Simulation summary

| Formula | Symmetry | Functional | Result |
|---|---|---|---|
| Co5Li | P4/mmm, No. 123 | PET-OMat-S (machine-learned potential) | modulus of rigidity (Hill average) 59.15 GPa; Young's modulus (Voigt–Reuss–Hill average) 149.7 GPa; stiffness matrix element C11 252.9 GPa; stiffness matrix element C12 24.99 GPa; stiffness matrix element C13 77.08 GPa; stiffness matrix element C33 121.7 GPa |
| CaMg2Ag4 | I4/mmm, No. 139 | DFT-LDA | E_form -0.27 eV/atom |